Calculated properties

We ran DFT-r2SCAN on C-site Sr (Sr_C) in 3C-SiC (space group F-43m) (net charge +4 e) and found that its off-center displacement of Sr is 0.00 Å.